Q: What does r2SCAN give for CaNiZn4 (space group #51) (remark: metallic, and in good metals electrons carry most of the heat)?
A: The B/G ratio is 2.58, the longitudinal sound velocity is 4.16 km/s, the transverse sound velocity is 2.10 km/s, the vm is 2.36 km/s, the TD is 275 K and the κL,min is 0.71 W m-1 K-1.

Task: estimate the r2SCAN result for Ga2NbZn (space group #119) (remark: metallic, and in good metals electrons carry most of the heat).
Answer: B/G ratio 1.55, longitudinal sound velocity 5.59 km/s, transverse sound velocity 3.29 km/s, vm 3.65 km/s, TD 434 K and κL,min 1.1 W m-1 K-1

Task: estimate the r²SCAN+rVV10 result for NbTa2Te6 (space group #12) (remark: metallic, and in good metals electrons carry most of the heat).
Answer: B/G ratio 1.53, longitudinal sound velocity 3.00 km/s, transverse sound velocity 1.77 km/s, vm 1.96 km/s, TD 195 K and κL,min 0.41 W m-1 K-1

Q: What does r2SCAN give for Th2Zn17 (space group R-3m) (remark: metallic, and in good metals electrons carry most of the heat)?
A: The B/G ratio is 1.51, the longitudinal sound velocity is 4.71 km/s, the transverse sound velocity is 2.79 km/s, the vm is 3.09 km/s, the TD is 366 K and the κL,min is 0.90 W m-1 K-1.

Task: estimate the r2SCAN result for ErPd2Sn (space group Fm-3m) (remark: metallic, and in good metals electrons carry most of the heat).
Answer: B/G ratio 4.28, longitudinal sound velocity 3.84 km/s, transverse sound velocity 1.62 km/s, vm 1.83 km/s, TD 205 K and κL,min 0.56 W m-1 K-1

Task: estimate the r2SCAN result for Cr4GeS8 (space group #216).
Answer: B/G ratio 1.59, longitudinal sound velocity 5.60 km/s, transverse sound velocity 3.28 km/s, vm 3.63 km/s, TD 409 K and κL,min 0.97 W m-1 K-1

Q: What does r2SCAN give for La3Rh3Zn (space group #63) (remark: metallic, and in good metals electrons carry most of the heat)?
A: The B/G ratio is 7.25, the longitudinal sound velocity is 3.49 km/s, the transverse sound velocity is 1.19 km/s, the vm is 1.36 km/s, the TD is 143 K and the κL,min is 0.41 W m-1 K-1.

Task: estimate the r2SCAN result for AuIrSr4 (space group #123) (remark: metallic, and in good metals electrons carry most of the heat).
Answer: B/G ratio 2.51, longitudinal sound velocity 2.97 km/s, transverse sound velocity 1.52 km/s, vm 1.70 km/s, TD 156 K and κL,min 0.32 W m-1 K-1

Task: estimate the r2SCAN result for Ti4ZnGeN2 (space group P-6m2) (remark: metallic, and in good metals electrons carry most of the heat).
Answer: B/G ratio 1.60, longitudinal sound velocity 7.25 km/s, transverse sound velocity 4.24 km/s, vm 4.70 km/s, TD 597 K and κL,min 1.6 W m-1 K-1

Task: estimate the r2SCAN result for AuCuHfZn (space group #216) (remark: metallic, and in good metals electrons carry most of the heat).
Answer: B/G ratio 5.66, longitudinal sound velocity 3.76 km/s, transverse sound velocity 1.42 km/s, vm 1.61 km/s, TD 191 K and κL,min 0.58 W m-1 K-1

Q: What does r²SCAN+rVV10 give for Ba4MnP4 (space group #137) (remark: metallic, and in good metals electrons carry most of the heat)?
A: The B/G ratio is 2.48, the longitudinal sound velocity is 3.88 km/s, the transverse sound velocity is 1.98 km/s, the vm is 2.22 km/s, the TD is 211 K and the κL,min is 0.44 W m-1 K-1.

Q: What does r²SCAN+rVV10 give for C15H14Cl2CuN6O2 (space group #2)?
A: The B/G ratio is 2.77, the longitudinal sound velocity is 3.52 km/s, the transverse sound velocity is 1.74 km/s, the vm is 1.95 km/s, the TD is 265 K and the κL,min is 0.81 W m-1 K-1.

Q: What does r2SCAN give for Cs2O8P2Zr (space group #164)?
A: The B/G ratio is 2.66, the longitudinal sound velocity is 4.72 km/s, the transverse sound velocity is 2.36 km/s, the vm is 2.65 km/s, the TD is 297 K and the κL,min is 0.74 W m-1 K-1.

Q: What does r2SCAN give for CuGeSbZr (space group #129) (remark: metallic, and in good metals electrons carry most of the heat)?
A: The B/G ratio is 1.98, the longitudinal sound velocity is 4.80 km/s, the transverse sound velocity is 2.64 km/s, the vm is 2.94 km/s, the TD is 329 K and the κL,min is 0.79 W m-1 K-1.

Task: estimate the r²SCAN+U result for Ga2InMoO6 (space group #15).
Answer: B/G ratio 2.72, longitudinal sound velocity 6.47 km/s, transverse sound velocity 3.21 km/s, vm 3.61 km/s, TD 467 K and κL,min 1.4 W m-1 K-1

Task: estimate the r2SCAN result for Au2V3 (space group #139) (remark: metallic, and in good metals electrons carry most of the heat).
Answer: B/G ratio 2.84, longitudinal sound velocity 4.23 km/s, transverse sound velocity 2.07 km/s, vm 2.33 km/s, TD 280 K and κL,min 0.76 W m-1 K-1